According to PBEsol ΔSCF on r²SCAN+rVV10 geometries, a surface Ru atom (bonded to 6 Al and 4 Ru, and to O and Mo of the adsorbate; 0.1 Å below the adsorbate-free surface's top heavy atom) beside reacted MoO2Cl2 (split into Cl2MoO (on Al and Ru) and O (on Al and Ru)) on bare RuAl(110) (coverage 1.00 per nm²) (remark: its lab check passed, but had no case like this; other products may be lower) has a core-level Ru 3d5/2 binding-energy shift (relative to the substrate's own line) of 0.79 eV.
According to r²SCAN ΔSCF on r²SCAN+rVV10 geometries, a Ru atom (in C7H5O2Ru; bonded to 7 C, and to 2 Ru of the surface) of reacted RuCpEt(CO)2 (split into C7H5O2Ru (on Ru) and C2H5 (on Ru)) on (2×2)-O_hcp/Ru(0001) at θ_O = 0.25 (coverage 0.99 × 10¹⁴ cm⁻²) (remark: not checked against measurements; other products may be lower; less sure for a transition metal in a compound) has a core-level Ru 3d5/2 binding-energy shift (relative to Ru bonded to 8 C in gaseous RuCpEt(CO)2, after adding the adsorbate-free surface's work function) of -1.67 eV, an initial-state part of the Ru 3d5/2 shift (relative to Ru bonded to 8 C in gaseous RuCpEt(CO)2, after adding the adsorbate-free surface's work function) of 1.10 eV and a final-state (screening) part of the Ru 3d5/2 shift (relative to Ru bonded to 8 C in gaseous RuCpEt(CO)2, after adding the adsorbate-free surface's work function) of -2.77 eV.